{"compound": "low-cristobalite SiO2 (101) facet terminated by single silanols at 4.9/nm²", "system": "C atom (in C8H14HfNO; bonded to 3 H and N; one of 2 alike) of the adsorbed product of the step O-Hf(C5H5)(NMe2)2* + MeOH → O-Hf(C5H5)(NMe2)(OMe)* + HNMe2 (earlier: HfCp(NMe2)3 binds at O-H and loses NMe2 as HNMe2), coverage 0.61 × 10¹⁴ cm⁻²", "method": "r2SCAN ΔSCF on r2SCAN+rVV10 geometries", "remark": "its lab check passed, but had no case like this; the product may have lower forms", "E_B(C 1s) (adsorbate-free surface E_vac = 0, calibrated to one experimental line) [eV]": 290.89}